A free-standing 1.58 nm diameter [100] nanowire of titanium trialuminide (space group #139) (D022, Al₃₆Ti₁₂ per repeat unit (48 atoms), T = 300 K, conduction along the nanowire axis) was studied in PBEsol on rescaled r²SCAN geometries (remark: not checked against measurements; functionals differ widely on its moments), where its ballistic conductance at E − E_F = -0.2 eV equals 8.87 G₀, its ballistic conductance at E − E_F = -0.1 eV equals 8.76 G₀, its ballistic conductance at E − E_F = +0.1 eV equals 8.90 G₀ and its ballistic conductance at E − E_F = +0.2 eV equals 9.31 G₀.

A free-standing 0.63 nm diameter [111] nanowire of triniobium aluminide (space group #223) (longitudinal transport at 300 K, one 16-atom Al₄Nb₁₂ unit per period) was studied in PBEsol on rescaled r²SCAN geometries (remark: not checked against measurements; partly reconstructed from the ideal cut; functionals differ widely on its moments; its moments gain little, and may vanish with more k-points), where its ballistic conductance at E − E_F = -0.2 eV equals 1.62 G₀, its ballistic conductance at E − E_F = -0.1 eV equals 1.07 G₀, its ballistic conductance at E − E_F = +0.1 eV equals 1.25 G₀ and its ballistic conductance at E − E_F = +0.2 eV equals 1.74 G₀.

Within r2SCAN, a free-standing 0.95 nm diameter [001] nanowire of titanium disilicide (space group #63) (longitudinal transport at 300 K, one 18-atom Ti₆Si₁₂ unit per period) (remark: not checked against measurements; magnetic here, unlike the bulk, perhaps spuriously; its moments gain little, and may vanish with more k-points) is found to have a G_ball of 3.44 G₀, a ballistic conductance normalised to cross-sectional area of 0.372 ×10¹⁵ S/m², a ballistic conductance per area normalized to the bulk value of 0.993, a conductivity relative to bulk at the same constant relaxation time of 0.517 and a max(G_up, G_down)/G_total in the ballistic limit of 50 %.

Within r2SCAN, a free-standing 0.82 nm diameter [100] nanowire of platinum dialuminide (space group #225) (longitudinal transport at 300 K, one 18-atom Al₁₂Pt₆ unit per period) (remark: not checked against measurements) is found to have a ballistic conductance at E − E_F = -0.2 eV of 3.22 G₀, a ballistic conductance at E − E_F = -0.1 eV of 3.74 G₀, a ballistic conductance at E − E_F = +0.1 eV of 3.50 G₀ and a ballistic conductance at E − E_F = +0.2 eV of 2.21 G₀.

Within PBEsol on rescaled r²SCAN geometries, a free-standing 1.3 nm diameter [001] nanowire of hafnium disilicide (space group #63) (longitudinal transport at 300 K, one 30-atom Hf₁₀Si₂₀ unit per period) (remark: not checked against measurements) is found to have a G_ball of 6.14 G₀, a ballistic conductance normalised to cross-sectional area of 0.361 ×10¹⁵ S/m², a ballistic conductance per area normalized to the bulk value of 0.855 and a conductivity relative to bulk at the same constant relaxation time of 0.472.

Within PBEsol + non-self-consistent spin-orbit coupling on rescaled r²SCAN geometries, a free-standing 1 nm diameter [0001] nanowire of TaSi2 (space group P6222) (36 atoms per repeat, as Ta12Si24, 300 K, current along the wire) (remark: not checked against measurements; partly reconstructed from the ideal cut) is found to have a ballistic conductance at E − E_F = -0.2 eV of 2.27 G₀, a ballistic conductance at E − E_F = -0.1 eV of 2.32 G₀, a ballistic conductance at E − E_F = +0.1 eV of 2.27 G₀ and a ballistic conductance at E − E_F = +0.2 eV of 3.02 G₀.